[PBEsol] tantalum titanium carbide Ta₂TiC₃ (P3̄m1, #164), +3% [0001] uniaxial strain: volume = 10.8 Å³/atom